Calculated properties

Compound  Symmetry  Case  Method  Remark  Result
CuWTi<sub>2</sub>  P4/mmm, No. 123  keeping the Ti<sub>2</sub>WAl lattice  DFT-PBEsol  -  (ρλ)_ab 8.482 10⁻¹⁶ Ω m²; ρλ along the c-axis 10.26 10⁻¹⁶ Ω m²
Ni<sub>2</sub>B  I4/mcm, No. 140  at 6 GPa  DFT-r2SCAN  -  density of states within about 0.2 eV of the Fermi energy 0.568 states/eV per atom
CaPb4Se3S2  Cm  -  DFT-HSE06  doubtful: it includes the strain energy of another functional's geometry  mixing energy relative to CaPb<sub>4</sub>S<sub>5</sub> and CaPb<sub>4</sub>Se<sub>5</sub> in the I4/m structure 6.014 meV/atom
NbTaSi<sub>3</sub>C<sub>5</sub>  P3m1, No. 156  at 4.5 GPa  DFT-PBEsol  -  basal-plane ρ<sub>e</sub>-ph at 300 K 108.7 μΩ·cm; c-axis resistivity due to electron-phonon scattering at 300 K 415.0 μΩ·cm; electron-phonon coupling constant λ 0.967; conduction-electron mean free path at 300 K 1.879 nm
Be<sub>2</sub>GeSiP<sub>4</sub>  I-4, No. 82  -  DFT-r2SCAN  -  min. optical phonon freq. at Γ (imag. as negative) 168.6 cm^-1; lattice thermal conductivity at 300 K, averaged over x, y and z 73.98 W/m-K; κ<sub>L</sub> perpendicular to c at 300 K 74.51 W/m-K; lattice thermal conductivity κ<sub>L</sub> along c at 300 K 72.94 W/m-K; directionally averaged lattice thermal conductivity at 300 K without isotope scattering 83.33 W/m-K
Ir<sub>3</sub>Na<sub>3</sub>SeS<sub>5</sub>  Cm, No. 8  -  DFT (LDA)  doubtful: it includes the strain energy of another functional's geometry  ΔH<sub>f</sub> -0.78 eV/atom
AuRb<sub>2</sub>Br  P4/mmm, No. 123  -  PET-OMat-S (machine-learned potential)  -  min. optical phonon freq. at Γ (imag. as negative) 36.50 cm^-1
L12 Al<sub>3</sub>Y  -  -  DFT-r2SCAN  -  electron-phonon resistivity at 300 K 8.0 μΩ·cm